{"formula": "BaPdSi3", "sg": "I4mm", "case": "(100) surface, 4.4 Å film", "xc": "HISS", "E_vac − E_F [eV]": 3.46}
{"formula": "CaLa2Cu2Al7", "sg": "C2/m", "xc": "r2SCAN+rVV10", "DOS within ~0.4 eV of E_F [states/eV per atom]": 0.389}
{"formula": "AgIn3P2Te2", "sg": "P-4m2", "case": "Ge at the P position, 1 in 8", "xc": "r2SCAN+SOC", "remark": "doubtful: it includes the strain energy of another functional's geometry", "substitution energy E_sub [eV]": 0.99}
{"formula": "BaMgS2", "case": "thin (001)-oriented layer, about 9 Å thick (on the ordered crystal's own axes), with Sr for the outermost Ba", "xc": "HSE06", "calculated band gap E_g [eV]": 3.49}